{"compound": "splitting of Mo(OH)Cl3* into co-products MoCl3* and OH* on the (110) face of molybdenum", "method": "harmonic transition-state theory on r²SCAN+rVV10//rev-vdW-DF2", "remark": "the same calculation in rev-vdW-DF2 missed its lab check on barriers; the path may rise further; only an estimate, as no saddle converged; further bonds break past the saddle", "log10 of the forward rate coefficient in s⁻¹ at 200 °C": 8.7, "log10 of the forward rate coefficient in s⁻¹ at 300 °C": 9.4, "log10 of the forward rate coefficient in s⁻¹ at 400 °C": 9.8, "log10(k_rev/s⁻¹) at 300 °C, per site at unit coverages": 12.9}
{"compound": "the reaction BHOC(CH3)(CHC(CH3)(O))* → acac* + BH* on Ru(0001)", "system": "acac: acetylacetonate", "method": "harmonic transition-state theory on optB88-vdW//rev-vdW-DF2", "remark": "the same calculation in rev-vdW-DF2 missed its lab check on barriers", "log10 of the forward rate coefficient in s⁻¹ at 200 °C": 0.1, "log10 of the forward rate coefficient in s⁻¹ at 300 °C": 2.3, "log10 of the forward rate coefficient in s⁻¹ at 400 °C": 3.9, "log10(k_rev/s⁻¹) at 300 °C, per site at unit coverages": 6.6}